TASK on r²SCAN geometries run on bulk AlN (P63mc) in which carbon occupies 6.25% of the aluminum positions (impurity density 3.0×10²¹ cm⁻³), neutral dopant array, unrelaxed cell (undoped r2SCAN lattice), site symmetry m, SOC off (remark: not checked against measurements) finished: calculated E − E_VBM of the second-lowest majority-spin impurity band in the gap, band average = 3.22 eV, calculated lowest energy of the second-lowest majority-spin impurity band in the forbidden gap, measured from the valence-band maximum = 3.07 eV, calculated E_top − E_VBM of the second-lowest majority-spin impurity band in the gap = 3.33 eV, filling of the second-lowest majority-spin impurity band in the gap = 100 %, C-projected weight of the second-lowest majority-spin impurity band within the bandgap = 49 %, neighbor-atom character around C of the second-lowest in-gap impurity band in the majority-spin channel = 33 %
TASK on r²SCAN geometries run on 3C polytype of SiC (F-43m) in which zinc substitutes for 1.56% of the carbon atoms (7.6×10²⁰ dopants per cm³), neutral dopants arranged periodically, fixed undoped r2SCAN cell, without spin-orbit interaction (remark: not checked against measurements) finished: calculated E − E_VBM of the second-lowest majority-spin impurity band in the gap, band average = 1.46 eV, calculated lowest energy of the second-lowest majority-spin impurity band in the forbidden gap, measured from the valence-band maximum = 1.30 eV, calculated E_top − E_VBM of the second-lowest majority-spin impurity band in the gap = 1.63 eV, filling of the second-lowest majority-spin impurity band in the gap = 100 %, Zn-projected weight of the second-lowest majority-spin impurity band within the bandgap = 28 %, neighbor-atom character around Zn of the second-lowest in-gap impurity band in the majority-spin channel = 27 %
TASK on r²SCAN geometries run on W-doped rutile GeO2 (P42/mnm) with 6.25% of the Ge sites substituted (2.2×10²¹ cm⁻³), neutral dopants repeated periodically, r2SCAN lattice constants of the undoped host, site symmetry mmm (D2h), SOC neglected (remark: not checked against measurements; another form is close in energy, and other methods may prefer it) finished: calculated E − E_VBM of the second-lowest majority-spin impurity band in the gap, band average = 3.10 eV, calculated lowest energy of the second-lowest majority-spin impurity band in the forbidden gap, measured from the valence-band maximum = 3.01 eV, calculated E_top − E_VBM of the second-lowest majority-spin impurity band in the gap = 3.16 eV, filling of the second-lowest majority-spin impurity band in the gap = 100 %, W-projected weight of the second-lowest majority-spin impurity band within the bandgap = 70 %, neighbor-atom character around W of the second-lowest in-gap impurity band in the majority-spin channel = 20 %
HSE06 on r²SCAN geometries run on 3C polytype of SiC (F-43m) with vanadium substituting for 3.12% of the carbon at a dopant density of 1.5×10²¹ cm⁻³, without spin-orbit coupling, r2SCAN cell size and shape kept as before doping, periodically spaced neutral dopants, local point group 3m (remark: not checked against measurements; the valence band edge is ill-defined) finished: calculated E − E_VBM of the second-lowest majority-spin impurity band in the gap, band average = 1.37 eV, calculated lowest energy of the second-lowest majority-spin impurity band in the forbidden gap, measured from the valence-band maximum = 1.09 eV, calculated E_top − E_VBM of the second-lowest majority-spin impurity band in the gap = 1.53 eV, filling of the second-lowest majority-spin impurity band in the gap = 100 %, V-projected weight of the second-lowest majority-spin impurity band within the bandgap = 62 %, neighbor-atom character around V of the second-lowest in-gap impurity band in the majority-spin channel = 7 %
LAK on r²SCAN geometries run on 4H-SiC (P63mc) with Mn on 2.78% of the Si sites (1.3×10²¹ cm⁻³), periodic array of neutral dopants, site beside 4 C (quasi-cubic), at the undoped r2SCAN lattice, site symmetry 3m, no spin-orbit coupling (remark: not checked against measurements; another form is close in energy, and other methods may prefer it) finished: calculated E − E_VBM of the second-lowest majority-spin impurity band in the gap, band average = 1.65 eV, calculated lowest energy of the second-lowest majority-spin impurity band in the forbidden gap, measured from the valence-band maximum = 1.29 eV, calculated E_top − E_VBM of the second-lowest majority-spin impurity band in the gap = 1.80 eV, filling of the second-lowest majority-spin impurity band in the gap = 9 %, Mn-projected weight of the second-lowest majority-spin impurity band within the bandgap = 49 %, neighbor-atom character around Mn of the second-lowest in-gap impurity band in the majority-spin channel = 26 %
HSE06 on r²SCAN geometries run on 4H polytype of SiC (P6₃mc) with vanadium substituted for 2.78% of its silicon atoms (1.3×10²¹ dopants per cm³), periodic neutral impurity centers of C1h symmetry, pseudo-cubic site with a first shell of 4 C, pristine r2SCAN lattice vectors, non-SOC calculation (remark: not checked against measurements; another form is close in energy, and other methods may prefer it) finished: calculated E − E_VBM of the second-lowest majority-spin impurity band in the gap, band average = 2.86 eV, calculated lowest energy of the second-lowest majority-spin impurity band in the forbidden gap, measured from the valence-band maximum = 2.75 eV, calculated E_top − E_VBM of the second-lowest majority-spin impurity band in the gap = 2.94 eV, filling of the second-lowest majority-spin impurity band in the gap = 0.0 %, V-projected weight of the second-lowest majority-spin impurity band within the bandgap = 74 %, neighbor-atom character around V of the second-lowest in-gap impurity band in the majority-spin channel = 4 %